Simulation summary

## (0001)-oriented AgAu2 surface (space group No. 164), film thickness 21.1 Å
r²SCAN+rVV10 results
density of states within about 0.2 eV of the Fermi level: 0.273 states/eV per atom

## Cd8S4TeSe3 (space group No. 156)
PET-OMAD-S (machine-learned potential) results
bulk modulus: 53 GPa